Within HSE06-D3(BJ)//r²SCAN+rVV10, MoOCl4 adsorbed on a full inhibitor layer of bis(dimethylamino)dimethylsilane (bound by SiMe2(NMe2)2 + H* → SiC4H12N* + C2H7N; 2.1 per nm²), less one molecule per cell, on a-SiO2 with an OH site density of 4.1 sites/nm² (1.45 nm² of surface per supercell) (remark: not checked against measurements; its electronic state is in doubt; one patch of a glass that a learned potential made; the adsorbed precursor is ionized, so this holds only at about one per cell; the reference layer relaxed to a lower form; the slab has a lower form) is found to have a molecular adsorption energy (negative if bound) of -0.85 eV.